Simulation summary

With r2SCAN, we obtain for a Zn atom (bonded to 3 O at 1.84 to 1.97 Å) in amorphous InGaZnO4 (cooled at 270 K/ps) (defect-free, quenched sample 3) (remark: such values missed their lab check; a learned potential made the glass) a C_Q(⁶⁷Zn) of 47.3 MHz and a η (EFG) of 0.44. With r2SCAN with semicore states, we obtain for a Zn atom (bonded to 4 O at 1.92 to 2.03 Å) (the higher in coupling of 2 such) in amorphous In-Zn mixed oxide with a molar In-to-Zn ratio of 1:3 (defect-free, quenched sample 3) (remark: such values missed their lab check; a learned potential made the glass) a C_Q(⁶⁷Zn) of 22.3 MHz. Calculations on a Zn atom (bonded to 5 O; 3.10 Å from the defect) at interstitial H (charge -1; as H on metal; nearest metals Zn at 1.7 Å, In at 1.9 Å, In at 2.6 Å, Zn at 2.7 Å and In at 3.0 Å) in amorphous 2:1:1 indium-gallium-zinc oxide with HSE06 on r2SCAN geometries (remark: such values missed their lab check; a learned potential made the glass; usually not the lowest form at this charge) yield a C_Q(⁶⁷Zn) of 23.9 MHz. Calculations on a Zn atom (with a share of the trapped electrons; neighbours O at 1.95, 2.03 and 2.03 Å; nearest metal Zn at 2.40 Å; 1.72 Å from the defect) at an O vacancy (charge 0; the missing O was bonded to 1 In, 1 Ga and 2 Zn; nearest metals Zn at 1.6 Å, Zn at 1.7 Å, In at 2.1 Å, Ga at 2.9 Å and Ga at 3.7 Å) in amorphous 1:1:2 indium-gallium-zinc oxide with LAK on r2SCAN geometries (remark: such values missed their lab check; a learned potential made the glass; includes a lasting rearrangement of the glass) yield a C_Q(⁶⁷Zn) of -9.2 MHz and a η (EFG) of 0.66.